Simulation summary

| compound | symmetry | case | method | average nearest-neighbor outward relaxation at the defect site [Å] | maximum host-atom displacement [Å] |
|---|---|---|---|---|---|
| NaNO2 | Imm2 | neutral N vacancy, 32-atom cell | r²SCAN | -0.556 | 0.917 |
| tantalum titanium silicide TaTi3Si4 | Pmmm | neutral Ti antisite on the Si site (site 2 of 2), periodic cell with 32 atoms | PBE | -0.013 | 0.178 |
| Al2AsSb | P3m1 | neutral Al-on-As antisite (site 2 of 3), 48-atom cell | r²SCAN | 0.065 | 0.075 |
| t-Te | - | neutral Te vacancy, periodic cell with 27 atoms | PBE+D3(BJ) | -0.211 | 0.222 |
| MoSi3C4 | P3m1 | neutral missing C atom (site 1 of 4), periodic cell with 32 atoms | r²SCAN | -0.127 | 0.194 |
| Cd3Hg3S2Se4 | P3m1 | neutral missing Hg atom (site 2 of 3), periodic cell with 36 atoms | r²SCAN | -0.237 | 0.251 |
| beta-GaS | - | neutral S antisite on the Ga site, periodic cell with 32 atoms | PBE+D3(BJ) | 0.196 | 0.766 |
| Bi2SO5 | Aem2 | neutral missing Bi atom (5-fold site), periodic cell with 32 atoms | PBE+D3(BJ) | 0.109 | 0.587 |
| ordered Sn0.125Si0.375Ge0.5 | Cm | neutral missing Sn atom, periodic cell with 32 atoms | PBE | -0.318 | 0.461 |
| Fe2Co3 | I4/mmm | neutral Co vacancy (8-fold site), 25-atom cell | PBE | -0.074 | 0.075 |
| Mg3Al2N4 | C2/c | neutral Al-on-Mg antisite (6-fold site), 36-atom cell | PBE | -0.044 | 0.172 |
| tetragonal Pb3O4 | - | neutral missing Pb atom (3-fold site), periodic cell with 28 atoms | PBEsol | -0.100 | 1.278 |
| GeSi3 | R3m | neutral Si vacancy (next to 4 Si), 28-atom cell | PBEsol | -0.582 | 2.146 |
| cadmium mercury zinc selenide CdHgZnSe3 | Imm2 | neutral missing Cd atom, periodic cell with 30 atoms | PBEsol | -0.267 | 0.348 |
| SnGe2 | P3m1 | neutral Ge vacancy (next to 1 Ge and 3 Sn), 24-atom cell | PBE | -0.258 | 0.289 |
| ordered Mg0.5Cd0.25Zn0.25O | P1 | neutral missing O atom (site 6 of 8), periodic cell with 32 atoms | PBE | 0.051 | 0.636 |
| ordered W0.75Mo0.25Se2 | P-6m2 | neutral Mo antisite on the Se site (site 2 of 4), periodic cell with 36 atoms | rev-vdW-DF2 | -0.151 | 0.151 |
| cadmium cobalt sulfide Cd3CoS4 | Amm2 | neutral missing S atom (next to 2 Cd and 2 Co), periodic cell with 32 atoms | PBE | 0.500 | 0.507 |
| Ga2TeSe | P-6m2 | neutral Te-on-Se antisite, 32-atom cell | PBE+D3(BJ) | 0.067 | 0.067 |
| ordered Cd0.5Zn0.5Te | P3m1 | neutral missing Te atom (next to 1 Cd and 3 Zn), periodic cell with 36 atoms | r²SCAN | -0.182 | 1.831 |
| Ga2Al2GeO8 | C2/m | neutral missing Ga atom, periodic cell with 26 atoms | r²SCAN | 0.107 | 0.234 |
| rhombohedral CrCl3 | R-3 | neutral missing Cl atom, periodic cell with 32 atoms | r2SCAN+rVV10 | 0.136 | 0.146 |
| skutterudite IrSb3 | - | neutral Ir antisite on the Sb site, periodic cell with 32 atoms | r²SCAN | -0.135 | 0.274 |
| Li-Cu compound LiCu3 | Fmmm | neutral missing Cu atom (site 1 of 2), -0.5% biaxial strain in the (110) plane, 32-atom supercell | PBE | -0.020 | 0.138 |